* PtNi (R-3m), spins alternating (11-20) planes: GGA-PBEsol mass per unit volume 16.29 g/cm3, nearest-neighbor distance averaged over all atoms 2.593 Å
* Mn7MgS4Se4 (P3m1): HSE06 (remark: not the ground state) largest atomic spin magnetic moment 4.557 μ_B
* InMn2Ta (P4/mmm): PET-OMat-S (machine-learned potential) (remark: without LO-TO splitting) highest-frequency Γ mode without LO–TO splitting 204 1/cm
* Co6BGa2 (P-62m), ferromagnetically ordered: AM05 net magnetic moment μ 0.7 μB per atom